Computed values

crystal  space group  theory  formation enthalpy [eV/atom]
RuPS  P21/c  DFT (r2SCAN)  -0.78